[HSE] La2O3 in P63mc: calculated least direct gap = 5.18 eV; vs experiment: La2O3 (C-form, Ia-3): optical gap 5.6 eV (film, onset of strong absorption, UV absorption edge)
[r²SCAN] La6SnTe7 in P21, (100) surface: adsorption energy of whole H2 in r2SCAN = -0.17 eV
[HSE] Cd2I3Br in Cmc21: calculated least direct gap = 3.90 eV, calculated band gap with spin-orbit coupling = 3.60 eV, density = 3.79 g/cm³, energy above competing phases = 10 meV/atom
[HSE06, as a correction to r2SCAN+rVV10] Ba2CdO3 in Immm, (110) surface (remark: about 0.6 eV less on a face of like energy; the crystal distorts in a learned potential): ionisation energy by HSE06 = 4.12 eV, electron affinity by HSE06 at the most stable face = 2.32 eV
[r²SCAN] tetragonal NaY3Sc4Si3Te in P4/nmm: bulk modulus = 65 GPa
[r²SCAN] trigonal Nd8Al3N6 in P-3m1: bulk modulus = 108 GPa
[r2SCAN+rVV10] orthorhombic CrSCl in Pmmn: density = 3.32 g/cm³, energy above competing phases = 0 meV/atom, cohesive energy = 4.01 eV/atom
[r²SCAN] tetragonal TaO2 in I4_1/a: density = 10.07 g/cm³, energy above competing phases = 43 meV/atom, cohesive energy = 7.36 eV/atom; vs experiment: TaO2 (tetragonal, P42/mnm): density 10 g/cm³ (298 K)
[GGA-PBEsol] orthorhombic TbMoSi in Pmmn: shear modulus = 57 GPa, Young's modulus = 148 GPa
[r²SCAN] monoclinic NaMgAuSnO4 in P2_1/c: density = 7.18 g/cm³, energy above competing phases = 26 meV/atom, cohesive energy = 4.43 eV/atom
[HSEsol] monoclinic Cu16Zn8Sn7TaPTe7Se24 in Cm: calculated band gap = 0.8 eV
[derived from HSE06, and from the study of a defect (r2SCAN, against HSE06's band edges, with one trapped carrier's self-interaction removed)] monoclinic RbTlTi2O5 in Cm, Al at the Ti position: distance of the dopant's acceptor level from the nearer band edge = 1.28 eV
[r2SCAN+rVV10] Li2CdSnTe4 in Pmn21: net magnetic moment = 0.0 μB/atom
[r2SCAN+rVV10] (010)-oriented orthorhombic MgAlSbTe surface in Pmn2_1: ionization energy = 5.0 eV
[r²SCAN] triclinic SrAlSi5O2N7 in P1: bulk modulus = 152 GPa
[r²SCAN] trigonal Sc6Hf2N7 in P3m1: bulk modulus = 196 GPa